First-principles data

SiBr2 on the Mo/Si-terminated (110) surface of tetragonal MoSi2 by rev-vdW-DF2 (remark: this method missed its lab check; some starts fell apart, so it may be short-lived) -> adsorption energy (negative if bound) -3.06 eV, formation energy (against HBr(g), SiH4(g) and H2(g)) -3.28 eV
non-crystalline In–Ga–Zn oxide with [In]:[Ga]:[Zn] = 10:1:1, O atom (bonded to 3 In and 1 Zn; 3.43 Å from the defect) at an O vacancy holding one H (charge -1; as H on metal; the missing O was bonded to 4 In; nearest metals In at 1.7 Å, In at 1.9 Å, In at 2.6 Å, In at 2.6 Å and In at 4.0 Å) by LAK on r²SCAN geometries (remark: such values missed their lab check; a learned potential made the glass; it may ionize in a larger cell; metals trap two of the electrons, and in HSE06 such forms are almost never as stable as charge +1) -> quadrupole coupling C_Q of ¹⁷O -1.94 MHz
P substituting for Ru at the RuAl(110)/N-terminated TiN(111) coincidence interface, one impurity atom per 1.64 nm², near-coincidence match of 13:21 surface cells, in-plane rotation 11.3°, misfit accommodated by straining TiN 1.7% and -1.2% by DFT (r2SCAN) (remark: not checked against measurements; an idealized interface, with no sites tried inside the TiN; the host has moments that may be an artifact) -> free-surface segregation energy from a substitutional site in bulk RuAl (negative if bound) (solute on the TiN fracture surface) -2.12 eV
bare Mo(110) surface, band of the bend of SiH bonded to four Mo (the lower in wavenumber of 2 such; one mode per cell) at the reacting site after the step SiH2Cl* → SiH2* + Cl* (earlier: SiH2Cl2 dissociates at its bond to Cl), 1.1 nm² supercell by r²SCAN+rVV10 (remark: not checked against measurements; the product may have lower forms) -> infrared intensity (per cell, field normal to the surface) 0.0 km/mol
wurtzite AlN in No. 186, Be_Al–V_N, net magnetization 1 μB (q = +1), 0 μB (q = 0) by HISS (remark: such barriers missed their lab check, and real ones can be far lower) -> classical capture barrier from the configuration-coordinate curves (electron capture at charge +1) 2.14 eV, Marcus capture barrier (electron capture at charge +1) 1.89 eV, classical capture barrier from the configuration-coordinate curves (hole capture at charge 0) 0.31 eV, Marcus capture barrier (hole capture at charge 0) 0.22 eV
rutile-phase TiO2 containing 1 Y and 1 P in place of Ti atoms per 16 formula units, most stable configuration found, cell and ions fully relaxed, P1 symmetry, ideal rutile axes (a ≤ b) by r²SCAN+rVV10 (remark: not checked against measurements; the rutile cell can't hold a distortion that may lower it) -> lattice constant a 4.633 Å, lattice constant b 4.654 Å, lattice constant c 2.973 Å, volume per formula unit 32.05 Å³, largest deviation of a cell angle from 90° 0.7 degrees
a-Ga-Zn-O (cation ratio Ga:Zn = 1:5), O atom (bonded to 3 Zn; to 4 Zn without the defect; 3.74 Å from the defect) at interstitial H (charge -1; as a hydroxyl; nearest metals Zn at 2.3 Å, Zn at 2.3 Å, Ga at 2.4 Å, Zn at 2.4 Å and Zn at 2.6 Å) by LAK on r²SCAN geometries (remark: such values missed their lab check; a learned potential made the glass; it may ionize in a larger cell; metals trap two of the electrons, and in HSE06 such forms are almost never as stable as charge +1) -> quadrupole coupling C_Q of ¹⁷O 1.96 MHz
the gas-phase protolysis SiH(N(CH3)2)3 + HI → SiI(N(CH3)2)3 + H2 by PBE0-D3(BJ)//ωB97X-D3(BJ) (remark: the same calculation in ωB97M-V missed its lab check on activation energies; a far lower saddle may exist) -> activation enthalpy at 298 K (from separated reactants, singlet path) 90.1 kJ/mol
O-modified Al(111) (3.6 O nm⁻² added to the bare surface), recoil ejection of Al from the surface, Al kicked along the outward surface normal with 6.779 eV, bonded by 6 Al-Al and 2 Al-O bonds, 0.61 Å beneath the topmost atom, 0.83 nm² supercell, T = 0 K, single trajectory by r²SCAN molecular dynamics -> gain in potential energy (at 7.82 fs) 0.33 eV, gain in potential energy (at 15.87 fs) 0.62 eV, gain in potential energy (at 22.83 fs) 1.26 eV, gain in potential energy (at 31.91 fs) 2.27 eV, gain in potential energy (at 42.25 fs) 3.08 eV, gain in potential energy (at 52.24 fs) 3.81 eV
layered hexagonal ZnO, held flat, with Al substituted on 12.5% of cation sites and 6.25% of cation sites left vacant for charge compensation, zero stress, one Zn39Al6O48 special quasirandom structure (SQS) by DFT (LDA) (remark: not checked against measurements) -> energy relative to the wurtzite phase 61.9 meV per formula unit
amorphous In-Ga-Zn oxide (In:Ga:Zn = 1:1:4), Zn atom (bonded to 4 O; 3.71 Å from the defect) at an O vacancy (charge 0; the missing O was bonded to 4 Zn; nearest metals Zn at 1.6 Å, Zn at 1.7 Å, Zn at 1.8 Å, Zn at 1.8 Å and Ga at 3.5 Å) by DFT (r2SCAN) (remark: not checked against measurements; a learned potential made the glass; with the core hole its sign may differ) -> initial-state Zn 1s binding-energy shift (relative to its element's mean in the defect-free film) -0.26 eV, initial-state Zn 1s binding-energy shift (relative to the same atom without the defect) -0.01 eV
a parallel bilayer of CdI2-type ZnI2 in AbC BcA stacking, sites lettered from the bottom, anions in capitals by r²SCAN+rVV10 -> interlayer spacing between the facing atomic planes 3.594 Å, interlayer breathing mode of rigid layers 23.4 cm-1
initially bare 4H-SiC(11-20), after adsorbing 0.9 S per nm², 1.07 nm² cell by RPBE//r²SCAN+rVV10 (remark: r2SCAN+rVV10 missed its lab check on level shifts) -> shift of the vacuum level from the unmodified surface (against the potential deep in the slab) 0.04 eV
gaseous LuCl3, name: lutetium trichloride by binary-encounter-Bethe (BEB) theory on G0W0 levels//ωB97X-D3(BJ) (remark: not checked against measurements) -> total electron-impact ionization cross section at 100 eV 13.7 Å², total electron-impact ionization cross section at 200 eV 11.0 Å², total electron-impact ionization cross section at 500 eV 6.83 Å², total electron-impact ionization cross section at 1000 eV 4.38 Å²
TaN (tantalum nitride) in No. 189, Li solute, rich limits from the elemental reference phases or the onset of spontaneous vacancy formation, neglecting secondary compound phases by optB86b-vdW on r²SCAN geometries (remark: the same calculation in r2SCAN missed its lab check; may not be converged with the cell's size; this route is in doubt) -> equilibrium activation energy of diffusion by Ta vacancies, from its most stable site (Ta-rich) 7.39 eV, equilibrium activation energy of diffusion by Ta vacancies, from its most stable site (N-rich) 4.71 eV
zinc-blende BN, point defect B_i, net magnetization 1 μB (q = +2), 0 μB (q = +1) by HISS (remark: one charge is never the lowest (negative U); one vibration describes it poorly; such barriers missed their lab check, and real ones can be far lower) -> classical capture barrier from the configuration-coordinate curves (hole capture at charge +1) 0.03 eV